Computed values

Formula & Space group & Case & Method & Work function φ [eV] \\
\hline
(001) NbNiB$_{2}$ surface & Pnma, orthorhombic & spin-unpolarized & DFT-r2SCAN & 4.70 \\
LaCuGe2 & Cmcm & (001) surface & DFT-r2SCAN & 3.75 \\
(112) Sn$_{9}$P$_{8}$S surface & I4/mmm, tetragonal & - & DFT-PBEsol & 4.44 \\
WNiIr2 & Cmcm & (010) surface, no spin & DFT-PBEsol & 5.26 \\
(114) ThPd$_{2}$Si$_{2}$ surface & I4/mmm, tetragonal & - & DFT-PBEsol & 3.84 \\
(110) URe$_{3}$C surface & Pm$\bar{3}$m, cubic & - & DFT-r2SCAN & 4.42 \\
(110) Li$_{2}$CdGe surface & F$\bar{4}$3m, cubic & - & DFT-r2SCAN & 2.08 \\
PrPd5Cu2 & I4/mmm & (114) surface & DFT-PBEsol & 4.39 \\